Computed values

K₂CuVTe₄(0 1 2) surface [Fddd] by r²SCAN+rVV10 => surface formation energy 0.2 J m⁻²
Y₂NS(101̄4) surface [R3̄m] by r²SCAN => surface formation energy 0.9 J m⁻²
Li₃Ca₂PN₄(1 0 2̄) surface [P2₁/m] by r²SCAN => surface formation energy 0.9 J m⁻²
Na₃SbO(1 3 0) surface [Cm] by r²SCAN+rVV10 (remark: perhaps lowered by a distortion) => surface formation energy 0.4 J m⁻²
Cu2SbTe2 [R-3m], (01-18) surface by r²SCAN => surface formation energy 0.3 J m⁻²
Ni₂CuSi(1 1 2) surface [I4/mmm], non-spin-polarized by GGA-PBEsol => surface formation energy 1.7 J m⁻²
HgZn₂Si₃As₆(0 1 0) surface [Pna2₁] by r²SCAN => surface formation energy 0.6 J m⁻²
Ni₃B(0 3 1) surface [Pnma], non-spin-polarized by r²SCAN => surface formation energy 2.5 J m⁻²